{"formula": "MgNi₄Sn₃Y₂", "sg": "P4̄m2, No. 115", "xc": "r2SCAN meta-GGA", "real part of the dielectric constant at a wavelength of 633 nm": -4.9, "imaginary part of the relative permittivity at 633 nm": 11}
{"formula": "Ba₃Sb₄Sn₂", "sg": "C2/c, No. 15", "xc": "r2SCAN+rVV10", "ΔE_hull [meV atom⁻¹]": 5, "cohesive energy per atom [eV/atom]": 3.62, "ρ_calc [g cm⁻³]": 5.34, "formation energy with SOC [eV/atom]": -0.865}